Q: What does rev-vdW-DF2 give for Ni3GeSe2 (P63/mmc) (on the lattice of Ni3GeTe2)?
A: The density of states within about 0.4 eV of the Fermi level is 0.776 states/eV per atom.